Simulation summary

Compound  Symmetry  Case  Functional  Remark  Result
NbRu6Ta5  #12  V_Ru^× center (next to 2 Nb, 5 Ru and 6 Ta), 24 atoms/cell  r2SCAN meta-GGA  -  average outward breathing displacement of the defect's nearest neighbours -0.028 Å; maximum host-atom displacement 0.148 Å
Au3In2Pd4  #12  (100) facet, 8.3 Å thin film  HSE06 hybrid DFT  -  computed bandgap 0.00 eV
AuMnO3  #11  -  PBEsol+DMFT  not the ground state  maximum dynamically screened moment of a d shell in the paramagnetic state 3.864 μ_B; max. instantaneous d moment 3.951 μ_B
CdSnO3  Pnma  (100) surface, 5.6 Å film  HSE06 hybrid DFT  -  CBM depth below vacuum 4.55 eV